{"formula": "SnS2", "sg": "Fd-3m", "case": "+5.4% shear deformation between [001] and [110]", "xc": "r2SCAN meta-GGA", "lowest zone-center optical phonon frequency (negative if imaginary) [cm^-1]": 60.74, "average high-frequency dielectric constant": 6.413, "long-wavelength index of refraction (isotropic average)": 2.533, "observed": "unstrained SnS2 (CdI2 type, P-3m1): refractive index 2.72 (single crystal, at 2100 nm, in the basal plane, 300 K, reflectivity); unstrained SnS2 (P-3m1): electronic permittivity 7.6 (in the basal plane, infrared reflectivity)"}
{"formula": "Zr2CrN", "sg": "R-3m", "xc": "DFT (PBEsol)", "lowest zone-center optical phonon frequency (negative if imaginary) [cm^-1]": 91.42}